First-principles data

ZrSiO₄ (I4₁/amd), Cd_Zr, site fraction 1/6 / r²SCAN+rVV10 (remark: doubtful: the moment doesn't fit the electron count, so bands are partly filled on this k-mesh) / net spin moment of the cell 1.875 μB / largest spin moment on one atom 0.148 μB
MgAl2O4 spinel (Fd-3m), Pt substituting for Mg, 1 in 8 / r2SCAN / net spin moment of the cell 2 μB
RbHSeO₄ (P1), V_H× (site 2 of 3), 42-atom supercell / r²SCAN+D3(BJ) / net spin moment of the cell 1 μB / largest spin moment on one atom 0.538 μB
huanzalaite (WMgO₄), Y_Mg, site fraction 1/4 / WC / net spin moment of the cell 1 μB / largest spin moment on one atom 0.468 μB
SnSrS₃ (Cmcm), Sb_S (5-fold site), site fraction 1/18 / PBEsol+D3(BJ) (remark: doubtful: the moment doesn't fit the electron count, so bands are partly filled on this k-mesh) / net spin moment of the cell 0.777 μB / largest spin moment on one atom 0.215 μB
Zn2SnSe4 (I-42m), Sb substituting for Sn, 1 in 5 / LDA / net spin moment of the cell 0.925 μB / largest spin moment on one atom 0.178 μB
K2AgSb (Cmcm), Cd substituting for Ag, 1 in 8 / LDA (remark: doubtful) / net spin moment of the cell 0.001 μB / largest spin moment on one atom 0.000 μB
ordered Mg₀.₂₅Hg₀.₅Zn₀.₂₅S (R3m), Au_Zn, site fraction 1/4 / HSE06 (remark: doubtful) / net spin moment of the cell 1 μB